[optB88-vdW//rev-vdW-DF2] IrO(chd)* → IrO* + chd* on the Ir(100) surface, chd: 1,3-cyclohexadiene (remark: the same calculation in rev-vdW-DF2 missed its lab check; the barrier may be far too high, as the path may not begin at the reactant's lowest pose; DFT didn't follow the whole path; the saddle is mainly another motion than the bond's breaking): activation energy from the adsorbed reactant = 1.42 eV
[r2SCAN+rVV10 on rescaled r2SCAN geometries] IrAl in Pm-3m, He trapped at a vacancy of Al, He next to 8 Ir and 6 Al, including the vacancy's formation, He taken from He gas, removed Al referred to the pure element (remark: not checked against measurements; the real crystal is probably full of vacancies, unlike this ideal one): energy of solution ΔE_sol (ZPE not included) = 3.09 eV, solution energy E_sol with r²SCAN ZPE = 3.19 eV
[HSE06] oxygen vacancy in amorphous In–Mg–O (In:Mg = 5:1), averaged over 3 sites whose O site has 2 In and 2 Mg neighbours, Fermi energy at the CBM, μ taken from ½O₂ (remark: a learned potential made the glass; not checked against measurements): E_form, charge state +2 = 2.00 eV
[harmonic transition-state theory on optB88-vdW//rev-vdW-DF2] reaction AlH3(N(CH3)3)* → AlH3* + N(CH3)3* on Al-terminated RuAl(100) precovered with 13.0 F per nm², lateral cell area: 1.07 nm² (remark: the same calculation in rev-vdW-DF2 missed its lab check on clean surfaces' barriers; the layer rearranges into a higher form than its reference, and a lower one may exist; an adsorbed state may be short-lived; the surface itself rearranges; only an estimate, as no saddle converged; may be too fast, as any rise to the separated fragments isn't counted): log10 k_fwd (s⁻¹) at 200 °C = -1.5, log10 k_fwd (s⁻¹) at 300 °C = 1.1, log10 k_fwd (s⁻¹) at 400 °C = 2.9
[r2SCAN+rVV10] non-crystalline Hf₂Si₂O₅N₂, reaction Hf-O + NH3 → Hf-NH2 + H-O of one molecule with one Hf-O bond, at one 1.89 Å bond picked as typical, with the attacked Hf bonded to 3 O and 2 N, and the leaving O to 1 Si and 1 Hf at an angle of 157° to the bond, with the molecule beside it, before it reacts (remark: a learned potential made the glass): net Bader charge of the hafnium atom under attack = 2.55 e, atoms-in-molecules (AIM) net charge of the leaving oxygen = -1.45 e, atoms-in-molecules (AIM) net charge of the molecule's nitrogen = -1.24 e, Bader charge q(H) of the transferred atom = 0.44 e
[RPBE on r2SCAN geometries] B_Ru in a-Ru₄₆W₂₈N₂₆, mean across local environments, one per site (remark: not checked against measurements; a learned potential made the glass; only 2 sites gave a value): substitution energy relative to bulk B and bulk Ru = -0.13 eV
[optB88-vdW//rev-vdW-DF2] H₂O* dissociation to OH* + H* on C₂H₅/Ru(10-15) with 5.9 C₂H₅ species/nm², lateral cell area: 1.35 nm² (remark: the same calculation in rev-vdW-DF2 missed its lab check on clean surfaces' barriers; the layer has a lower arrangement that the search missed; the search may have missed a lower arrangement of the layer; any barrier to entering the layer is left out): E_a,app (from the gas-phase reactant) = 0.35 eV
[binary-encounter-Bethe (BEB) theory on G0W0 levels//ωB97X-D3(BJ)] gaseous Rh(Me-amd), name: (N,N'-dimethylacetamidinato)rhodium (remark: not checked against measurements; a ground state's spin is unsure): total electron ionization cross section at 50 eV = 25.1 Å², total electron ionization cross section at 70 eV = 26.0 Å², total electron ionization cross section at 100 eV = 25.2 Å², total electron ionization cross section at 200 eV = 20.0 Å², total electron ionization cross section at 500 eV = 11.8 Å², total electron ionization cross section at 1000 eV = 7.15 Å²
[HSE06 ΔSCF on r2SCAN geometries] monoclinic HfO₂, substitutional tin on the hafnium site paired with substitutional barium on the hafnium site, charge -2, atom: O with 1 Sn at 1.95 Å, 1 Hf at 2.02 Å and 1 Ba at 2.39 Å, 1.9 Å from the defect (remark: such values missed their lab check): O 1s XPS chemical shift vs. the equivalent site in the defect-free crystal = -0.81 eV, O 1s core-level shift with respect to the site-averaged pristine bulk value = -1.07 eV
[HSE06 on r2SCAN+rVV10 geometries] 2H-WS₂ (P63/mmc) containing 2.3×10²¹ cm⁻³ substitutional Te_S defects (6.25% of S sites), bulk layered host at its undoped r2SCAN+rVV10 lattice constants, regularly spaced neutral dopants, without spin-orbit effects (remark: not checked against measurements): conduction band velocity normalized to the undoped band's at the level one electron per dopant would reach (corrected for the dopant array's band folding) = 1.12, conduction-band unfolding weight at the nominal Fermi energy for one electron per impurity = 90 %, Te contribution to the conduction band at the energy reached by filling it with one electron per dopant = 3.5 %, site-projected conduction-band weight (replaced atom, before doping, at the level reached with one electron per dopant) = 2.6 %
[G0W0@ωB97X-D3(BJ)//ωB97X-D3(BJ)] gaseous AlMe(OMe)2, name: dimethoxo(methyl)aluminium (remark: not checked against measurements): ionisation energy of occupied level 2, counted from the highest, degenerate levels grouped = 10.7 eV, ionisation energy of occupied level 3, counted from the highest, degenerate levels grouped = 11.0 eV, ionisation energy of occupied level 4, counted from the highest, degenerate levels grouped = 11.9 eV, ionisation energy of occupied level 5, counted from the highest, degenerate levels grouped = 14.1 eV, ionisation energy of occupied level 6, counted from the highest, degenerate levels grouped = 15.0 eV, ionisation energy of occupied level 7, counted from the highest, degenerate levels grouped = 15.2 eV
[r2SCAN ΔSCF] amorphous Ga-Zn oxide (Ga:Zn = 1:5), O atom (of a hydroxyl; neighbours Zn at 1.98 Å (which has 4 O), Zn at 2.07 Å (5 O), Zn at 2.40 Å (5 O); H at 0.977 Å; 0.98 Å from the defect) at interstitial H (charge +1; as a hydroxyl; nearest metals Zn at 2.4 Å, Zn at 2.5 Å, Zn at 2.6 Å, Zn at 2.8 Å and Zn at 2.8 Å) (remark: a learned potential made the glass; without the cell's charged background, about 0.2 eV higher per unit of positive charge): XPS chemical shift ΔE_b of the O 1s level relative to its mean in the defect-free film = 0.79 eV
[HSE06] α-Al₂O₃, aluminum monovacancy paired with substitutional chlorine on the oxygen site, most stable configuration of each charge state (remark: the spin is unsure; the supercell may bias an open shell's anisotropy; not checked against measurements): defect level E(0/-1) − E_v, hydrostatic strain with ΔV/V₀ = -1.5% = 1.734 eV, defect level E(0/-1) − E_v, hydrostatic strain with ΔV/V₀ = +1.5% = 1.679 eV, (0/-1) charge transition level above the VBM at -2% biaxial strain in the (001) plane = 1.545 eV, (0/-1) charge transition level above the VBM at +2% biaxial strain in the (001) plane = 1.648 eV, thermodynamic transition level (0/-1) relative to the valence band maximum, uniaxial stress along [100] giving -1% strain, energetically preferred orientation = 1.717 eV, thermodynamic transition level (0/-1) relative to the valence band maximum, uniaxial stress along [100] giving +1% strain, energetically preferred orientation = 1.715 eV
[optB86b-vdW on r2SCAN geometries] TiN in Fm-3m, Cd migration by the vacancy mechanism, on Ti's site, paired with a vacancy of Ti (remark: not checked against measurements; activation energies built on it missed their lab check): barrier to long-range 3D migration = 3.56 eV, highest saddle-point energy for solute jumps, relative to the most stable solute–vacancy pair = 1.19 eV
[PBEsol on rescaled r2SCAN geometries] Ti2CN in I41/amd, interstitial Cl, Cl takes a site of C and pushes that atom out, under 1 bar each of HCl and H2, if no compound forms (remark: not checked against measurements; the lowest interstitial has a host atom off its site, which may take a high barrier to reach; in the undisturbed crystal it would dissolve less, bind to vacancies much more strongly and perhaps move faster; the small cell strains the interstitial, raising its energy): log10 of the equilibrium concentration of dissolved Cl in atoms per host atom at 100 °C = -98.9, log10 of the equilibrium concentration of dissolved Cl in atoms per host atom at 400 °C = -57.1, log10 of the equilibrium concentration of dissolved Cl in atoms per host atom at 800 °C = -37.6
[r²SCAN] N vacancy near the Si₃N₄/polar-GaN interfaces, interface 1, GaN (0001) (Ga face)/amorphous Si₃N₄, d = 1.5 Å into the Si₃N₄ (remark: one site in one model; the defect moves or rebonds away from this site; the same calculation in HSE06 missed its lab check): trap energy E_T − E_V for the +1/-1 transition, with respect to the GaN valence band = 1.67 eV